DFT results

compound, space group, functional, remark, result
CrNi₂In, Pm3̄m, r2SCAN meta-GGA, doubtful: it includes the strain energy of another functional's geometry, formation energy 0.02 eV per atom
Zr3NbGa2C2, P-3m1, DFT (PBEsol), -, volume 15.9 Å³ per atom